r2SCAN+rVV10 gives a neutral O atom on N's site in bare GaN(10-10) with an in-plane strain of −3.0% (surface supercell of 1.24 nm²) (remark: the dopant has lost some of that site's bonds; the reference has a trapped carrier, so it depends on that one's depth) a mean length of the O atom's bonds to the host (in the third atomic layer) of 1.92 Å.